Simulation summary

compound	space group	case	method	remark	substitution energy [eV]
Ta3NbV2C6 (tantalum niobium vanadium carbide)	P4mm, tetragonal	Zr_V center (site 1 of 2), 1 in 8	r²SCAN	-	-1.04
Ga2Al3P5 (gallium aluminum phosphide)	C2, monoclinic	Ge_Al center (site 2 of 2), 1 in 9	mBEEF	doubtful: it includes the strain energy of another functional's geometry	2.66
YZnGa2 intermetallic	P4/mmm, tetragonal	La_Y center, 1 in 8	r²SCAN+SOC	doubtful: it includes the strain energy of another functional's geometry	0.66
ScAgP2O7	C2	As substituting for P, 1 in 6	TPSS	doubtful: it includes the strain energy of another functional's geometry	3.94
delafossite LaCuO2	R-3m	Na substituting for La, 1 in 8	r²SCAN+D3(BJ)	doubtful: it includes the strain energy of another functional's geometry	7.42
HgZn3Te4 (mercury zinc telluride)	Pmn21, orthorhombic	Ga_Hg center, 1 in 4	PBEsol	doubtful	0.42
Ca2Ru2O7	I41/amd	Ta substituting for Ru, 1 in 8	PBEsol	-	-6.56
SnCdGePAs	P1, triclinic	Te_As center, 1 in 7	PET-OMat-S (machine-learned potential)	-	0.07
Y2Rh3Ge (yttrium rhodium germanide)	R-3m, rhombohedral	Ca_Y center, 1 in 8	r²SCAN	-	0.69
Ti3Zn3N	Fd-3m	S substituting for N, 1 in 4	MS-B86bl	doubtful: it includes the strain energy of another functional's geometry	0.98
cubic Na3PSe4	I-43m, cubic	Sb_Se center, 1 in 16	SevenNet-l3i5 (machine-learned potential)	-	1.49
In2AlBP4	Amm2	Ga substituting for Al, 1 in 4	PET-MAD-S 1.6+D3(BJ) (machine-learned potential)	-	0.39
Mo2V2Ge3Si5	Amm2, orthorhombic	Zr_V center (next to 3 Ge and 7 Si), 1 in 6	r²SCAN	-	0.47
BaCaO2 (barium calcium oxide)	Pnma, orthorhombic	Rb_Ba center, 1 in 8	PET-OMat-S+D3(BJ) (machine-learned potential)	-	3.49
Ca6TaO8 (calcium tantalum oxide)	I4/mmm, tetragonal	N_O center (6-fold site), 1 in 16	LDA	doubtful: it includes the strain energy of another functional's geometry	2.73
Ti3B4 (titanium boride)	C2/m, monoclinic	Al_B center (3-fold site), 1 in 20	PBEsol	-	3.93